Computed values

According to harmonic transition-state theory on optB88-vdW//rev-vdW-DF2, the reaction CH3OH* → CH3O* + H* on Rh(111) precovered with 1.9 (MeCp) per nm² (1.57 nm² cell) (remark: the same calculation in rev-vdW-DF2 missed its lab check on clean surfaces' barriers; any barrier to entering the layer is left out) has a decadic logarithm of the reactive sticking coefficient at 300 °C in the absence of blocking by the layer of -3.0.
At the harmonic transition-state theory on rev-vdW-DF2 level, the reaction (CH3)2NNH2* → CH3N(CH2)NH2* + H* on Mo(110) precovered with 4.5 N(CH3)2 per nm² (1.12 nm² cell) (remark: this method missed its lab check on clean surfaces' barriers; the barrier may be too high, as the path starts above the reactants' lowest state; the layer rearranges into a higher form than its reference, and a lower one may exist; may be too fast, as any rise to the separated fragments isn't counted) shows a decadic logarithm of the reactive sticking coefficient at 300 °C in the absence of blocking by the layer of -8.2.